Computed values

PBEsol run on (0 1 0) PtRuO4 surface in P21/c, No. 14, 4.5 Å film finished: DOS within ~0.2 eV of E_F = 0.884 states/eV per atom
BEEF-vdW run on VHf2S4Te2 in C2/m, No. 12, 2D slab, 1 layer finished: theoretical bandgap energy = 0.00 eV
HSE06 run on NbTa7C4 in P3m1, No. 156, nitrogen at the carbon position (site 4 of 4), 1 in 16 (remark: doubtful: it includes the strain energy of another functional's geometry) finished: energy of substitution = -0.72 eV
HSE06 run on ZrMg2O4 in C2/m, No. 12 finished: ΔH_f = -3.07 eV atom⁻¹